Computed values

Within r2SCAN, a threefold-coordinated Si atom (O_3≡Si•) near the interface of SiO₂ on Si(001) (model 3) (3.6 Å into the amorphous SiO2 from interface 2, total charge 0, reaction: Si• + NH3 → Si-NH2 + H) (remark: one path at one site in one model; the bonds that change differ from those named; the products have a lower arrangement; not checked against measurements) is found to have a final-state energy relative to the isolated neutral dangling bond and gas-phase NH₃ of -0.21 eV.